Computed values

With DFT-PBEsol, we obtain for S substituting for Al at the Σ9 (221)[1-10] symmetric tilt grain boundary in CsCl-type RuAl (one solute atom per 0.80 nm²) (remark: not checked against measurements) a segregation energy from a substitutional site in bulk RuAl (negative if bound) (most stable site) of -0.81 eV.
With HSE06-D3(BJ)//r²SCAN+rVV10, we obtain for the reaction Hf(NMe2)4 → Hf(NMe2)3* + NMe2* (dissociative adsorption) on bare InP(110) (1.47 nm² cell) (remark: not checked against measurements) an adsorption energy before reaction (negative if bound) of -2.29 eV, a reaction energy (from the separated reactants to the product) of -1.38 eV and a reaction energy (from the separated reactants to the product, at the best site found) of -1.80 eV.